As-site Sb (site 1 of 2) in As4S3SiY8 (space group R-3m, No. 166) (1 out of 8) was studied in r2SCAN+D3(BJ), where its near-Fermi-level density of states (DOS, window half-width ≈ 0.4 eV) equals 0.226 states/eV per atom. Within PBEsol+DMFT, Fe2MoV (space group P4/mmm, No. 123) is found to have a maximum dynamically screened moment of a d shell in the paramagnetic state of 0.248 μ_B, a highest instantaneous on-site magnetic moment of the d electrons of 1.807 μ_B and a mass enhancement m*/m of 1.400. Ni substituting for Mn in MnAl6 (space group Cmcm) (1 in 4) was studied in hybrid DFT (HSE06) (remark: doubtful: it includes the strain energy of another functional's geometry), where its substitution energy equals -1.84 eV. Within DFT-PBEsol, MgO6Zn5 (space group C2/m, No. 12) is found to have an incompressibility of 182 GPa. Within r2SCAN+D4, the (11-20) surface of In3GaPAs3 (space group P3m1) (10.5 Å film) is found to have a CBM depth below vacuum of 3.94 eV. MnO8PtS2 (space group C2/m, No. 12) was studied in DFT-PBEsol (remark: doubtful), where its conduction-band effective mass equals 2.79 m_e. A (110) film of Hf5Rh4Ru (~9 Å thick, outermost Rh replaced by Co) was studied in vdW-DF2, where its E_vac − E_F equals 3.63 eV. Within PET-MAD-S 1.6 (machine-learned potential), AuNb5 (space group P2/m, No. 10) is found to have a volume of 18.0 Å³/atom. Al2Nb3(100) surface (space group P4/mbm, No. 127) (film 7.0 angstroms in thickness) was studied in HSE12s, where its E_vac − E_F equals 4.17 eV. Se-site S (next to 3 Be and 1 Mg) in Be2MgSe3 (space group Cc, No. 9) (dopant: S, 4.17%) was studied in hybrid DFT (HSE06) (remark: doubtful: the cell may not be fully relaxed), where its a-axis length equals 6.588 Å, its b-axis lattice constant equals 11.54 Å, its c-axis lattice parameter equals 6.536 Å and its ΔV_atom/V_atom equals -0.888 %. Au2BaSi(110) surface (space group I41/amd, No. 141) (film 3.8 angstroms in thickness) was studied in MS-B86bl (remark: doubtful: it includes the strain energy of another functional's geometry), where its γ_surf equals 0.60 J/m². Rh-site Fe (next to 3 Pt, 6 Rh and 3 Ru) in Pt5Rh2Ru7 (space group P3m1, No. 156) (dopant: Fe, 16.7%) was studied in DFT (r2SCAN), where its near-Fermi-level density of states (DOS, window half-width ≈ 0.4 eV) equals 1.090 states/eV per atom, its degree of spin polarisation around E_F equals 1.64 % and its largest atomic spin magnetic moment equals 3.300 μ_B. BaF6Mn (space group R-3m, No. 166) was studied in DFT (r2SCAN), where its volume equals 13.8 Å³/atom. CdMn2Br6 (space group P-31m) was studied in r2SCAN+rVV10 (remark: doubtful), where its directional harmonic mean hole mass ⟨1/m_h*⟩⁻¹ equals 1.017 m_e. Within AM05, MgIrP (space group P-62m) is found to have a near-Fermi-level density of states (DOS, window half-width ≈ 0.4 eV) of 0.260 states/eV per atom. Within DFT (r2SCAN), Al-site Pb (next to 6 Al and 6 Co) in Al5Co2 (space group P63/mmc, No. 194) (1 out of 20) is found to have a substitution energy of 3.69 eV. Within DD-PBE0, Cd substituting for Al (site 2 of 4) in Al2TeSe (space group P3m1) (1 in 16) is found to have a theoretical widest DOS gap near the Fermi level E_F of 0.977 eV and a theoretical energy gap between occupied and unoccupied states of 0.000 eV. Within DFT-PBEsol, a (11-20) film of AuBaGe (with a thickness of about 9 Å, orientation given in the ordered crystal's own axes) is found to have a near-Fermi-level density of states (DOS, window half-width ≈ 0.2 eV) of 1.000 states/eV per atom. The (110) surface of MoPt4 (space group I4/mmm) (3.9 Å film) was studied in v2-sregTM, where its near-Fermi-level density of states (DOS, window half-width ≈ 0.2 eV) equals 1.401 states/eV per atom. Within DFT-PBEsol, S-site N (site 3 of 9) in a sheet of Hf3S9TeZr2 (1 out of 18) is found to have an a-axis length of 3.588 Å, a b-axis lattice constant of 15.81 Å, a thickness t measured between outermost atomic centres of 3.586 Å, a doped-site bond distance d_avg, averaged over the 3 nearest neighbours of 2.035 Å and a change in the in-plane area per atom of -0.955 %. Within mBEEF, In2Te (space group C2/m, No. 12) is found to have a near-Fermi-level density of states (DOS, window half-width ≈ 0.2 eV) of 0.216 states/eV per atom. CoMg2Sn (space group P63/mmc, No. 194) was studied in r2SCAN+SOC, where its near-Fermi-level density of states (DOS, window half-width ≈ 0.4 eV) equals 0.628 states/eV per atom. Within PBEsol+U, F8NiY2(001) surface (space group C2/m, No. 12) (film 8.6 angstroms in thickness) is found to have an E_vac − E_VBM of 6.89 eV. A neutral In vacancy defect (site 1 of 2) in Ga3In2P4Sb (space group P1, No. 1) (30 atoms per supercell) was studied in DFT (r2SCAN) (remark: doubtful), where its net μ_spin per cell equals 1.001 μ_B. A neutral O vacancy defect (2-fold site) in a sheet of HfMo2O8 (33 atoms per supercell, pure elements as reference) was studied in DFT-PBEsol (remark: doubtful: the cell isn't fully relaxed), where its E_form equals 5.25 eV. A (100) film of AuIn3 (~10 Å thick, outermost In replaced by Sn) was studied in DFT (r2SCAN), where its theoretical band gap equals 0.00 eV. A neutral Mo vacancy defect (next to 1 Mo and 7 Ta) in Mo3Ta13 (space group Amm2, No. 38) (Ta-rich environment, 32 atoms per supercell) was studied in r2SCAN+SOC (remark: doubtful: it includes the strain energy of another functional's geometry), where its E_form equals 3.10 eV. The (10-10) surface of V2GaC (space group P63/mmc) (5.0 Å film) was studied in DFT-PBEsol, where its theoretical band gap equals 0.00 eV. Within r2SCAN+SOC, a neutral H interstitial in trigonal BaSi2 (space group P-3m1) (27-atom cell) (remark: doubtful) is found to have a near-Fermi-level density of states (DOS, window half-width ≈ 0.4 eV) of 0.244 states/eV per atom. Within DFT (LDA), Ge-site Al (site 1 of 5) in Ge6Se7Sn2Te (space group Cm, No. 8) (1 out of 12) (remark: doubtful) is found to have a theoretical widest DOS gap near the Fermi level E_F of 0.210 eV. BiGdPd(110) surface (space group F-43m, No. 216) (film 4.7 angstroms in thickness) was studied in DFT-PBEsol, where its magnetization M equals 2.33 μB per atom. Within hybrid DFT (HSE06), IrZr (space group Cmcm, No. 63) is found to have a near-Fermi-level density of states (DOS, window half-width ≈ 0.2 eV) of 0.277 states/eV per atom.